First-principles data

HSE06 run on tetragonal Sr2GaTaO6 (I4/m) finished: computed min. direct gap = 5.72 eV
HSE06 run on cubic Ca4B6O13 (I-43m) finished: computed min. direct gap = 6.87 eV
HSE06 run on monoclinic K2ThO3 (C2/c) finished: computed min. direct gap = 5.39 eV
r2SCAN run on GdBiTe3 (R3m) finished: computed min. direct gap = 1.36 eV
HSE06 run on orthorhombic SnVO4 (Cmmm) finished: computed min. direct gap = 2.92 eV
HSE06 run on Cu2HgIn2S5 (Cm) finished: computed min. direct gap = 0.75 eV, computed electronic band gap Eg with SOC included = 0.75 eV
HSE06 run on monoclinic ZnTeO4 (P21/c) finished: computed min. direct gap = 2.51 eV, computed electronic band gap Eg with SOC included = 2.51 eV
HSE06 run on tetragonal Cu2BeSnTe4 (I-4) finished: computed min. direct gap = 1.10 eV, computed electronic band gap Eg with SOC included = 0.67 eV, density ρ = 5.85 g/cc, energy relative to competing phases = -4 meV per atom